Simulation summary

| Compound | Space group | Theory | Sizes of the largest moments within atomic spheres (Cr) [μB] | Sizes of the largest moments within atomic spheres (Ag) [μB] | Sizes of the largest moments within atomic spheres (F) [μB] |
|---|---|---|---|---|---|
| SrAg2CrF8 | P2/m, monoclinic | HSE06 | 2.42 | 0.33 | 0.12 |